Simulation summary

With DFT-r2SCAN, we obtain for LiCu3O2 (space group P2) a cell volume per atom of 12.5 Å³/atom. With SevenNet-l3i5 (machine-learned potential), we obtain for orthorhombic platinum silicide (space group Pnma) ((100) biaxial strain, ε = -1.5%) (remark: without LO-TO splitting) a highest-frequency Γ mode without LO–TO splitting of 362 cm-1.